Compound & Space group & System & Functional & Remark & Surface energy γ [J/m^2] \\
\hline
stannite Cu$_{2}$HgGeS$_{4}$(100) surface & I-42m, No. 121 & 13.6-Å-thick slab & HSE06 hybrid DFT & doubtful: it includes the strain energy of another functional's geometry & 0.9 \\